{"compound": "amorphous In-Ga-Zn oxide (In:Ga:Zn = 3:2:1)", "system": "Ga atom (bonded to 4 O; 3.55 Å from the defect) at an O vacancy holding one H (charge -1; as H on metal; the missing O was bonded to 1 In and 2 Ga; nearest metals Ga at 1.8 Å, In at 2.4 Å, Ga at 2.8 Å, In at 3.4 Å and Ga at 3.5 Å)", "method": "HSE06 on r2SCAN geometries", "remark": "such values missed their lab check; a learned potential made the glass; it may ionize in a larger cell; metals trap two of the electrons, and in HSE06 such forms are almost never as stable as charge +1", "nuclear quadrupole coupling constant C_Q of ⁷¹Ga [MHz]": 18.3}
{"compound": "AbC AbC-stacked SnSSe/HfSe₂ heterobilayer with SnSSe on top, ordered Se-Sn-S from the bottom", "system": "sites lettered from the bottom, anions in capitals, strained to a common lattice", "method": "optB86b-vdW", "remark": "not checked against measurements", "theoretical energy band gap [eV]": 0.37}
{"compound": "a single Sb adatom at an A step (with a square microfacet) of Re(0001)", "method": "GGA-PBEsol", "remark": "the same calculation in r2SCAN+rVV10 missed its lab check on barriers", "migration barrier on the upper terrace, by hopping [eV]": 0.100, "diffusion barrier for hopping along the lower step edge [eV]": 0.851, "E_hop for descent over the step (from the upper edge) [eV]": 0.397, "EES (hopping), descent saddle relative to terrace saddle [eV]": 0.340, "downhill exchange barrier at the step, from the upper edge [eV]": 0.751, "saddle-point energy for step descent by exchange relative to the terrace-diffusion saddle point [eV]": 0.694}
{"compound": "amorphous Si2N2O with 1.7 NH2, 3.4 OH and 3.4 NH per nm², after replacing 3.4 OH per nm² by Br", "system": "1.18 nm² cell", "method": "r2SCAN+rVV10", "remark": "one patch of a glass that a learned potential made; the starting surface has a lower form", "nbb,broken per simulation cell": 0}
{"compound": "trimolybdenum silicide", "space_group": "Pm-3n, No. 223", "system": "In impurity, rich limits set by the pure elements or spontaneous vacancies, ignoring other compounds", "method": "r²SCAN", "remark": "not checked against measurements", "equilibrium activation energy for diffusion by the interstitial mechanism, relative to its most stable site (Mo-rich limit) [eV]": 10.03, "equilibrium activation energy for diffusion by the interstitial mechanism, relative to its most stable site (Si-rich limit) [eV]": 8.71}
{"compound": "(101)-oriented α-cristobalite SiO₂ with 4.9 × 10¹⁴ surface OCH₃ groups/cm²", "system": "C atom (in C6H6N; bonded to H and 2 C; one of 5 alike) of reacted aniline (split into C7H9N (with CH3 from the slab, with no bond to the surface) and H (on O)), coverage 0.61 per nm²", "method": "HSE06 ΔSCF on r2SCAN+rVV10 geometries", "remark": "not checked against measurements; other products may be lower", "carbon 1s core-level binding-energy shift relative to C bonded to H and 2 C in gaseous aniline, a mean over 5 such atoms [eV]": -0.84}
{"compound": "non-crystalline Si₄O₅N₂", "system": "reaction Si-N + HBr → Si-Br + H-N of one molecule with one Si-N bond, at one 1.73 Å bond picked as typical, with the attacked Si bonded to 2 O and 2 N, and the leaving N to 3 Si at angles of 107° and 129° to the bond", "method": "r2SCAN+rVV10", "remark": "a learned potential made the glass; the attacked bond doesn't fully break", "theoretical Eg (supercell, Γ, product state) [eV]": 3.77}
{"compound": "gas-phase ion-pair formation e⁻ + Ta(NtBu)(NH2) → Ta(NH2)⁻ + NtBu⁺ (rearranged) + e⁻", "method": "CCSD(T)//ωB97X-D3(BJ)", "remark": "not checked against measurements; spin-contaminated", "thermochemical threshold Eth(0 K) [eV]": 11.96}
{"compound": "monoclinic hafnia", "system": "calcium atom occupying a hafnium lattice site neighboring a niobium atom occupying a hafnium lattice site, charge -2, spin 1/2, about C1 symmetry, nucleus: Nb with 7 O at 1.95 to 2.27 Å, part of the defect and with the most spin", "method": "DD-PBE0 on HSE06 geometries", "remark": "not checked against measurements", "nuclear quadrupole coupling constant for niobium-93 [MHz]": -111}
{"compound": "Si(OH)₂-O Si-O bond of the ring Si(OH)₂O(SiH₂O)₃ (a SiO₂ cluster model) hydrolysed in water with NH₃ assistance", "system": "3 further explicit waters, etchant at 1 mol/L, associative path", "method": "LC-ωPBE-D3(BJ)/SMD//B3LYP-D4", "remark": "this method missed its lab check; the change with temperature is unreliable", "log10 of the pseudo-first-order Eyring rate constant per bond in s⁻¹ at 80 °C and 1 mol/L etchant": 2.0}
{"compound": "InAs (F-43m) with F on 3.12% of the As sites (5.6×10²⁰ cm⁻³)", "system": "periodic array of neutral dopants, at the undoped r2SCAN+rVV10 lattice, site symmetry mm2, no spin-orbit coupling", "method": "LAK on r2SCAN geometries", "remark": "not checked against measurements; one dopant per cell can't show mixed charge states", "host-band free-carrier density normalised to the dopant density": 0.00}
{"compound": "Pca2₁ Hf₀.₅Zr₀.₅O₂", "system": "(101) film at +3% biaxial strain, one quasi-random Hf16Zr16O64 cell, uniform polarization reversal with oxygen crossing the cation planes, through Pbcm", "method": "GGA-PBEsol", "remark": "the same calculation in r2SCAN+rVV10 missed its lab check; real films switch at far lower fields", "intrinsic coercive field from the maximum slope of the switching path, forward [MV/cm]": 18.5, "theoretical intrinsic coercivity from the steepest slope of the polarization-reversal path, backward [MV/cm]": 18.4}
{"compound": "H interstitial in low-density amorphous InGaZnO₄ (5.24 g/cm³)", "system": "mean over samples", "method": "HISS + transition-state theory with r2SCAN prefactors", "remark": "a learned potential made the glass; the activation energy is too high, to judge by measurements", "log10 of the defect diffusivity in cm²/s, charge +1, 100 °C": -19.4, "log10 of the defect diffusivity in cm²/s, charge +1, 200 °C": -15.6, "log10 of the defect diffusivity in cm²/s, charge +1, 300 °C": -13.1, "log10 of the defect diffusivity in cm²/s, charge +1, 400 °C": -11.4}
{"compound": "Al₃Ir", "space_group": "P6₃/mmc, No. 194", "method": "r²SCAN", "remark": "not checked against measurements", "ballistic conductance per cross-sectional area of the bulk crystal for [11-20] transport at 300 K [×10¹⁵ S/m²]": 0.235}
{"compound": "Hf-doped 2H-MoSe₂ (P63/mmc) with 4.17% of Mo sites substituted (6.7×10²⁰ cm⁻³)", "system": "bulk layered crystal, periodic array of neutral dopants, at the undoped r2SCAN+rVV10 lattice, no spin-orbit coupling", "method": "LAK on r2SCAN+rVV10 geometries", "remark": "not checked against measurements; its carriers are neither clearly free nor bound", "doping-induced energy shift of the bottom level of the split CB edge manifold [eV]": -0.009, "CB-edge spectral weight in the lowest split level [%]": 41, "shift of the second-lowest split CBM level upon doping [eV]": 0.082, "unfolding weight of the second CBM sublevel in order of increasing energy [%]": 54}
{"compound": "amorphous 1:3:2 indium-gallium-zinc oxide", "system": "O atom (bonded to 2 Ga and 1 Zn; 2.37 Å from the defect) at interstitial H (charge -1; as H on metal; nearest metals Ga at 1.6 Å, Zn at 1.8 Å, Ga at 3.1 Å, In at 3.2 Å and Ga at 3.3 Å)", "method": "HSE06 on r2SCAN geometries", "remark": "such values missed their lab check; a learned potential made the glass; usually not the lowest form at this charge", "¹⁷O quadrupolar coupling constant C_Q [MHz]": 5.60}